formula & symmetry & functional & volume [A^3/atom] \\
\hline
GeYZn2 & P4/mmm & r2SCAN meta-GGA & 18.6 \\
CeCoGe2Si & I4mm & SevenNet-l3i5 (machine-learned potential) & 17.7 \\